Simulation summary

crystal  symmetry  functional  colour parameter L*  colour parameter a*  CIELAB yellow-blue coordinate b*  chroma in the CIE L*a*b* colour space
Pd5AlSe (palladium aluminum selenide)  P4/mmm  r²SCAN  82  3  4  5
Ti3Ru2Sn3 intermetallic  P-62m  r²SCAN  80  -2  2  3
Pd8In2Bi intermetallic  P4/mmm  r²SCAN  85  -1  5  5
MgTaZn2 intermetallic  P4/mmm  r²SCAN  76  2  -6  6